With r2SCAN, we obtain for EuAlSn (P63/mmc) a m(Sn) of -0.04 μ_B.
Calculations on Am5Ta2O12 (C2/m) with r2SCAN yield a m(Ta) of 0.05 μ_B.
With r2SCAN, we obtain for EuTiSiO5 (C2/c) a m(Eu) of 6.50 μ_B and a m(Ti) of 0.20 μ_B.
With r2SCAN, we obtain for Ca8Ga2Al (C2/m) a m(Al) of -0.10 μ_B.
Calculations on PbLaPaO2 (I4mm) with r2SCAN yield a m(Pb) of -0.03 μ_B and a m(Pa) of 0.62 μ_B.
With r2SCAN, we obtain for YbHgF4 (P4/mmm) a m(Yb) of 0.69 μ_B.
With r2SCAN, we obtain for Ti3Au2Ga (P4/mmm) a m(Ga) of -0.05 μ_B.
Calculations on Ti5MnPt6 (Immm) with r2SCAN yield a m(Mn) of 3.90 μ_B.
Calculations on KMnSn2Cl8 (P-1) with r²SCAN+U+rVV10 yield a m(Mn) of 3.77 μ_B.
Calculations on Mn3CrO8 (P63mc) with r²SCAN+U yield a m(Mn) of 2.67 μ_B and a m(Cr) of 1.81 μ_B.
With r²SCAN+rVV10, we obtain for C16H20Cl2CuN8O6 (P-1) a m(Cu) of 0.62 μ_B and a m(Cl) of 0.08 μ_B.
With r2SCAN, we obtain for FeCoPdPt (I-4m2) a m(Fe) of 3.37 μ_B, a m(Co) of 2.13 μ_B, a m(Pd) of 0.37 μ_B and a m(Pt) of 0.44 μ_B.